First-principles data

Hf2TiIrSi4 in Pm; r²SCAN; formation enthalpy: -0.61 eV atom⁻¹
WSi2C3 in Imm2; SevenNet-l3i5 (machine-learned potential); formation enthalpy: 0.17 eV atom⁻¹
trigonal ordered Mg0.5Zn0.5O in P3m1; MACE-MPA-0 (machine-learned potential); Voigt–Reuss–Hill shear modulus: 43.37 GPa; Young's modulus (Voigt–Reuss–Hill average): 116.7 GPa; relative energy E_rel (reference: Pmn21 structure): 0.27 meV atom⁻¹
tetragonal In2Mn6CN in P4/mmm; PET-OMat-S (machine-learned potential); bulk elastic modulus: 74 GPa
Ni3Au4 in Cm, spins ferromagnetic; GGA-PBEsol; lattice constant a: 9.327 Å; cell length b: 2.786 Å; unit cell dimension c: 7.645 Å; ρ: 16.12 g/cm3; mean distance to the closest neighbouring atom: 2.553 Å; angle β between the conventional lattice vectors a and c: 90.00 degrees
cubic In2MgLi in F-43m, 3 GPa; optB88-vdW; atomic volume: 21.7 Å^3/atom
ScBN2 in P3m1; GGA-PBE; harmonic mean of the directional hole effective masses: 0.683 m₀
tetragonal ordered Si0.25Ge0.75 in P-4m2; LDA; atomic volume: 21.8 Å^3/atom
monoclinic Nb4Ta2Se15 in Cm; r²SCAN (remark: doubtful: the gap is so narrow that the bands may be inverted); electron band mass: 0.60 m₀
α-CaF2, strained +6.75% in shear between [001] and [110]; GW (G0W0 from PBE); calculated electronic band gap: 10.62 eV; vs experiment: unstrained CaF2 (Fm-3m): band gap 12.6 eV
ordered PbS0.5Se0.5, 2D sheet, +1% in-plane uniaxial strain perpendicular to the shortest lattice vector; GGA-PBE (remark: doubtful); VBM depth below vacuum: 4.42 eV
PdNiGe2 in Pmc21, -4.5% biaxial strain in the (001) plane; GGA-PBEsol; atomic volume: 14.0 Å^3/atom